Simulation summary

Formula & Case & Method & Remark & ETS(covered) − ETS(clean), both relative to the gas phase [eV] \\
\hline
reaction Ir(MeCp)(cod)* → Ir(cyclo[CCH2CH2CHCHCH2CH2CH])(MeCp)* + H* on Ir(111) precovered with 5.0 O per nm² & 1.61 nm² cell, cod: 1,5-cyclooctadiene & rev-vdW-DF2 & this method missed its lab check on clean surfaces' barriers; the clean surface's cell may differ in width; the clean surface's value is doubtful & 0.41 \\
the reaction CH3CH(CH3)OH* → CH3C(CH3)OH* + H* on Mo(110) precovered with 1.1 PhMe per nm² & 1.75 nm² cell & RPBE//rev-vdW-DF2 & the clean surface's cell may differ in width & 0.14 \\
reaction Rh(acac)(cod)* → Rh(cod)* + acac* on Rh(111) precovered with 5.1 O per nm² & 1.57 nm² cell, acac: acetylacetonate, cod: 1,5-cyclooctadiene & optB88-vdW//rev-vdW-DF2 & the same calculation in rev-vdW-DF2 missed its lab check on clean surfaces' barriers; DFT didn't follow the whole path; the clean surface's value is doubtful & 0.68 \\
the reaction Co(CH2CHCH2)(CO)3* → Co(CH2CHCH)(CO)3* + H* on Si-terminated CoSi2(111) precovered with 5.4 CH3 per nm² & 1.49 nm² cell & RPBE//rev-vdW-DF2 & the surface itself rearranges; it binds differently on the clean surface & 0.79 \\